DFT results

r2SCAN+rVV10 gives SbP2 in C2/m a formation enthalpy of 0.10 eV/atom. r2SCAN+rVV10 gives trigonal Rb$_2$Y$_2$TeS$_3$ in P3m1, #156 an energy offset between the first and second valence bands of 0.00 eV. r²SCAN predicts that hexagonal intermetallic BaMg$_5$ in P6/mmm, #191 has a resistivity–mean free path product along the worst axis of 19.5 ×10⁻¹⁶ Ω m². r²SCAN predicts that YbHf2H7 in I4mm has a 5d-projected local density of states at the Fermi level per eV per ytterbium atom of 0.058, a 4f-projected local density of states at the Fermi level per eV per ytterbium atom of 0.14, a 5d-projected local density of states at the Fermi level per eV per hafnium atom of 0.22 and a 1s-projected local density of states at the Fermi level per eV per hydrogen atom of 0.002. r²SCAN gives triclinic sodium lutetium fluoride (Na$_2$LuF$_6$) in P1, #1 a hole mass m$_h$ at 11 degrees from [10$\bar{1}$] of 29 m0. r2SCAN shifted to the HSE06 gap gives BaZrN2 in I-42d a refractive index extrapolated to infinite wavelength of 2.47, an ε$_{inf}$ of 6.08, a RI at 589 nm of 2.62, a double refraction at long wavelengths of 0.111, a birefringence (λ = 589 nm) of 0.130 and a V$_d$ of 12. r²SCAN gives rhombohedral intermetallic BaPtAg$_2$ in R3m, #160 a wavelength at the reflectance minimum of 520 nm and a dip reflectance of 41 %. r²SCAN gives tetragonal intermetallic MnFeSn$_4$ in I422, #97 a V/N of 20.0 Å³/atom. r²SCAN predicts that orthorhombic intermetallic CaZn$_{10}$Al$_2$ in Fmmm, #69 has a 11 component of the elastic stiffness tensor in Voigt notation of 132 GPa, a 12 component of the elastic stiffness tensor in Voigt notation of 43.7 GPa, a 13 component of the elastic stiffness tensor in Voigt notation of 50.6 GPa, a 22 component of the elastic stiffness tensor in Voigt notation of 145 GPa, a 23 component of the elastic stiffness tensor in Voigt notation of 59.7 GPa and a 33 component of the elastic stiffness tensor in Voigt notation of 145 GPa. r²SCAN gives NiPd4Au in Pmmm a color coordinate L* of 84, a CIELAB red-green coordinate a* of 1, a b* coordinate in CIELAB colour space of 4 and a CIELAB chroma of 4. r2SCAN+rVV10 predicts that Tl3BiCl6 in P42/m has a distance to the convex hull of 11 meV per atom, a cohesive energy E$_c$ of 3.00 eV/atom, a density of 5.92 g/cm³ and a formation energy with SOC of -1.153 eV/atom. r²SCAN gives monoclinic intermetallic MgZn$_3$Al$_2$ in C2/c, #15 a 46 component of the elastic stiffness tensor in Voigt notation of -12.2 GPa. r2SCAN shifted to the HSE06 gap gives tetragonal francium osmium oxide (Fr$_3$OsO$_4$) in I4/mmm, #139 a refractive index extrapolated to infinite wavelength of 1.99, an ε$_{inf}$ of 3.94, a RI at 589 nm of 1.92, a double refraction at long wavelengths of 0.247, a birefringence (λ = 589 nm) of 0.279 and an energy at which direct absorption first reaches 1 per micrometre of 1.76 eV. r²SCAN gives tetragonal intermetallic Hf$_4$FeCo$_3$ in I4/mmm, #139 a bulk elastic modulus of 154 GPa. r2SCAN+U+rVV10 gives RbCo2Cl6 in C2/c a distance to the convex hull of 140 meV per atom and a density of 2.74 g/cm³. r²SCAN gives Sn4GeS5 in I4 an average partial charge on tin by Bader partitioning of 1.05 e, an average partial charge on germanium by Bader partitioning of 0.86 e and an average partial charge on sulfur by Bader partitioning of -1.01 e.